According to PBEsol, Ca at the Mg position (Ca_Mg) in cubic In7Mg (Fm-3m) (1 out of 4) (remark: doubtful) has a density of states within about 0.4 eV of the Fermi level of 0.516 states/eV per atom.
According to LDA, PtPd4InGe (P4/mmm) has a density of states within about 0.4 eV of the Fermi level of 0.473 states/eV per atom.